At the PBEsol on HSE06 geometries level, the mean line of the regular Zr atoms inside the amorphous Hf0.5Zr0.5O2 in a stack of Hf0.5Zr0.5O2/SiO2/(001) Si heterostructure (remark: one small model of the interface) shows a spread (standard deviation) of initial-state 3d core-level shifts among zirconium atoms of 0.20 eV.